crystal  space group  system  theory  mean electronic dielectric constant ε∞
Ga2AlN3  R3  +2.4% biaxial strain in the (0001) plane  r²SCAN+D3(BJ)  5.200